* V_N–2F complex near the SiO₂/GaN(11̄00) interface, 0.5 Å into the GaN from interface 1: TASK (remark: one site in one model; shallow levels aren't counted; its depth differs with its charge) charge state with minimum formation energy at the GaN VBM 1 e, most stable defect charge when the Fermi energy is at the bottom of the GaN conduction band -1 e
* N-Si2 dangling bond near the polar GaN/Si₃N₄ interfaces, 4.6 Å into the amorphous Si3N4 from interface 2, the N face, (000-1), of GaN against Si3N4: TASK (remark: one site in one model; shallow levels aren't counted; the defect moves or rebonds away from this site) charge state with minimum formation energy at the GaN VBM 1 e, most stable defect charge when the Fermi energy is at the bottom of the GaN conduction band -1 e
* H-decorated V_O near the interface between Al₂O₃ and GaN(0001), 2.7 Å into the amorphous Al2O3 from interface 1, the Ga face, (0001), of GaN against Al2O3: TASK (remark: one site in one model; shallow levels aren't counted; the passivant doesn't stay bonded at the defect; includes a wider rearrangement of the stack; its depth differs with its charge) charge state with minimum formation energy at the GaN VBM 3 e, most stable defect charge when the Fermi energy is at the bottom of the GaN conduction band 1 e